First-principles data

1. α-aluminum(III) oxide [R$\bar{3}$c], Pt-on-Al substitution (Pt$_{Al}$), spin-polarized, total moment 2 μB at charge state -1 and 1 μB at charge state -2: HISS + one-dimensional multiphonon theory with HSE06 coupling (remark: one charge is never the lowest (negative U); from an extrapolated curve; other routes probably dominate; such values missed their lab check badly, and real capture can be far faster) σ$_{n}$ (direct multiphonon, 300 K, q = -1) 4.8e-19 cm²
2. wurtzite ZnO [P63mc], P on O's site, net spin 0 μB at charge +5 and 1 μB at charge +4, in a metastable form at charge +5: HSE06 + one-dimensional multiphonon theory (remark: it has rearranged away from the named sites; the same atoms are lower as another defect; one charge is never the lowest (negative U); an unsure charge correction; from an extrapolated curve; near or past the s-wave limit, so it only shows fast capture; such values missed their lab check badly, and real capture can be far faster) σ$_{n}$ (direct multiphonon, 300 K, q = +5) 1.2e-11 cm², σ$_{n}$ (direct multiphonon, 150 K, q = +5) 1.7e-11 cm², σ$_{n}$ (direct multiphonon, 450 K, q = +5) 9.6e-12 cm², electron capture coefficient C$_{n}$ at room temperature by direct multiphonon capture, initial charge state +5 0.00029 cm³/s, local Arrhenius activation energy of the electron-capture cross-section σ$_{n}$ at about 300 K, trap charge +5 before capture -0.01 eV
3. β-gallium sesquioxide [C2/m], pair made of a vacant Ga site and a Ca-on-Ga substitution (Va$_{Ga}$–Ca$_{Ga}$), first Ga site 4-coordinate by O, mean 1.84 Å, second Ga site 6-coordinate by O, mean 2.00 Å, spin-only moments 2 μB (charge 0) and 1 μB (charge -1): HISS + one-dimensional multiphonon theory with HSE06 coupling (remark: the same atoms are lower as another defect; the host also self-traps holes; from an extrapolated curve; depends on where the coupling is taken; such values missed their lab check badly, and real capture can be far faster) σ$_{p}$ (direct multiphonon, 300 K, q = -1) 1.8e-15 cm²
4. cubic yttrium sesquioxide [Ia$\bar{3}$], Bi-on-Y substitution (Bi$_{Y}$), at the Y site with 6 O neighbors (average distance 2.28 Å), spin moment 1 μB in the -1 charge state and 0 μB in the -2 charge state, with the -2 charge state in a metastable structure: r2SCAN + one-dimensional multiphonon theory with HSE06 coupling (remark: one charge is never the lowest (negative U); such values missed their lab check badly, and real capture can be far faster) σ$_{n}$ (direct multiphonon, 300 K, q = -1) 6.9e-18 cm²
5. zinc blende indium monophosphide [F$\bar{4}$3m], Nb-on-In substitution (Nb$_{In}$), spin-polarized, total moment 0 μB at charge state +2 and 1 μB at charge state +1: DD-r2SCAN + one-dimensional multiphonon theory with HSE06 coupling (remark: other routes probably dominate; such values missed their lab check badly, and real capture can be far faster) σ$_{p}$ (direct multiphonon, 300 K, q = +1) 4.1e-20 cm²
6. rutile SnO2 [P42/mnm], Au on Sn's site, net spin 0 μB at charge +1 and 1 μB at charge 0: HSE06 + one-dimensional multiphonon theory (remark: the carrier changes its orbital on the way; other routes probably dominate; such values missed their lab check badly, and real capture can be far faster) σ$_{p}$ (direct multiphonon, 300 K, q = 0) 4.4e-21 cm², σ$_{p}$ (direct multiphonon, 150 K, q = 0) 3.1e-21 cm², σ$_{p}$ (direct multiphonon, 450 K, q = 0) 7.1e-21 cm², C$_{p}$ (300 K, direct multiphonon capture, defect charge q = 0 before capture) 4.4e-14 cm³/s, apparent activation energy E$_{σ}$ for hole capture at charge 0, from the cross-section near 300 K 0.03 eV
7. alpha-gallium mononitride, Ta interstitial (Ta$_{i}$), spin-polarized, total moment 0 μB at charge state +3 and 1 μB at charge state +2: HSE06 + one-dimensional multiphonon theory (remark: the same atoms are lower as another defect; from an extrapolated curve; other routes probably dominate; depends on where the coupling is taken; such values missed their lab check badly, and real capture can be far faster) σ$_{n}$ (direct multiphonon, 300 K, q = +3) 3.7e-17 cm², σ$_{n}$ (direct multiphonon, 150 K, q = +3) 4.7e-17 cm², σ$_{n}$ (direct multiphonon, 450 K, q = +3) 3.4e-17 cm², electron capture coefficient C$_{n}$ at room temperature by direct multiphonon capture, initial charge state +3 9.6e-10 cm³/s, local Arrhenius activation energy of the electron-capture cross-section σ$_{n}$ at about 300 K, trap charge +3 before capture -0.01 eV
8. HfO2 [Pca21], Zr on Hf's site, net spin 0 μB at charge 0 and 1 μB at charge -1: HISS + one-dimensional multiphonon theory with HSE06 coupling (remark: from an extrapolated curve; such values missed their lab check badly, and real capture can be far faster) σ$_{n}$ (direct multiphonon, 300 K, q = 0) 4.1e-15 cm²